Computed values

Mo6LaLiSe6S2 in #1, neutral Se vacancy, Se-rich growth conditions by r2SCAN+rVV10 -> formation energy E_f 3.7 eV
Mo6Ni3GaN2 in P21 by r2SCAN meta-GGA -> mass density 9.56 g/cm3, ΔE vs. competing phases -18 meV per atom, atomisation energy per atom 5.34 eV per atom, electronic DOS g(EF) 0.50 per eV per atom